First-principles data

According to r2SCAN+rVV10, the reaction N2H4(g) → N2H3* + H* (dissociative adsorption; N2H3 goes to the Ga atom and H to the N atom) at two top atoms that face each other across a trough (bare Ga and bare N) on clean (101̄0) face of GaN (1.32 nm² surface cell) has a Bader charge of the reacting Ga atom at the transition state of 1.65 e and a Bader charge of the reacting H atom at the transition state of 0.50 e.
According to r2SCAN+rVV10, the etch step SOCl2(g) → Cl (on 1 Ga) + SOCl (on 1 P) (SOCl2 breaking its S-Cl bond) on bare GaP(110) (1.25 nm² cell) has a Bader charge of the reacting Ga atom at the transition state of 0.96 e, a Bader charge of the reacting P atom at the transition state of -0.80 e, a Bader charge of the reacting S atom at the transition state of 1.62 e and a Bader charge of the reacting Cl atom at the transition state of -0.41 e.
At the r2SCAN+rVV10 level, the reaction OH* + H2O2 → OOH* + H2O (surface group's replacement) on OH-terminated β-Ga₂O₃(010) with 5.8 terminal OH/nm² plus 5.8 bridging OH/nm² (1.37 nm² surface cell) shows a Bader charge of the reacting Ga atom at the transition state of 2.02 e and a Bader charge of the reacting H atom at the transition state of 0.62 e.